Calculated properties

- Li2MgPdO4 (P2/m): r2SCAN+SOC valence spin splitting 0.00 meV, valence spin splitting coefficient α 0.00 eV Å, conduction spin splitting 0.00 meV, conduction spin splitting coefficient α 0.00 eV Å
- BaNiIn2 (Cmcm): r2SCAN meta-GGA elastic constant (C44) 21.6 GPa, elastic constant (C55) 41.5 GPa, elastic constant (C66) 25.1 GPa
- TiNbNi (Ima2, No. 46): r2SCAN meta-GGA wavelength (dip in reflectance) 390 nm, reflectance (dip in reflectance) 53 %
- Ba2RhPd3Sb4 (P-4m2, No. 115): r2SCAN meta-GGA wavelength (dip in reflectance) 480 nm, reflectance (dip in reflectance) 30 %
- La2UPuN6 (P21/c): r2SCAN meta-GGA electrons per atom (filled shells, U 5f) 2.7, band centre from the valence band top (filled shells, U 5f) -1.73 eV, electrons per atom (filled shells, Pu 6d) 1.9, band centre from the valence band top (filled shells, Pu 6d) -3.38 eV, electrons per atom (filled shells, Pu 5f) 5.0, band centre from the valence band top (filled shells, Pu 5f) -1.60 eV
- KNiBr3 (Pnma, No. 62): r2SCAN+U+rVV10 electrons per atom (filled shells, K 3p) 6.0, band centre from the valence band top (filled shells, K 3p) -12.19 eV, electrons per atom (filled shells, Ni 3d) 8.3, band centre from the valence band top (filled shells, Ni 3d) -3.51 eV, electrons per atom (filled shells, Br 4p) 5.6, band centre from the valence band top (filled shells, Br 4p) -1.75 eV
- K4HfO4 (P-1): r2SCAN meta-GGA mean Bader basin volume (K) 20.8 Å³, mean Bader basin volume (Hf) 13.5 Å³, mean Bader basin volume (O) 20.7 Å³
- KLiTlF5 (C2/c, No. 15): r2SCAN meta-GGA electron effective mass 0.94 m_e
- SrAu3In3 (Pmmn): r2SCAN meta-GGA reflectance (450 nm) 62 %, reflectance (550 nm) 59 %, reflectance (633 nm) 70 %, reflectance (650 nm) 71 %
- C14H6AgN7O3 (Cm): r2SCAN+rVV10 electrons per atom (filled shells, N 2p) 3.2, band centre from the valence band top (filled shells, N 2p) -4.55 eV, electrons per atom (filled shells, H 1s) 0.6, band centre from the valence band top (filled shells, H 1s) -6.67 eV
- Ba2Ti6O11N2 (Cm, No. 8): r2SCAN meta-GGA shear modulus 73.3 GPa, Young's modulus 188 GPa, Poisson ratio 0.28, density 4.73 g/cm³, hydrostatic bulk modulus 139 GPa, universal anisotropy index 0.58
- Tl3NdDy2Te6 (C2/m, No. 12): r2SCAN+rVV10 electron effective mass 0.59 m_e
- Ag2Au3Ge (P21/m): r2SCAN meta-GGA states at Fermi level with spin-orbit coupling 0.24 per eV per atom
- Sr3CaLa2Te6 (C2/m, No. 12): r2SCAN+rVV10 elastic constant (C46) -7.9 GPa
- Ti2Pd9Cu (P4/mmm, No. 123): r2SCAN meta-GGA unscreened plasma energy of free electrons 3.78 eV, least unscreened plasma energy over polarisations 2.56 eV, lowest plasmon 8.70 eV, plasmonic quality −ε1/ε2 at 633 nm 0.13, sunlight absorbed by an opaque piece 36 %, daylight through a 10 nm film 12 %
- ferroelectric RbH2PO4 (Fdd2): HSE06 hybrid DFT computed least direct gap 7.16 eV, computed band gap with spin-orbit coupling 7.16 eV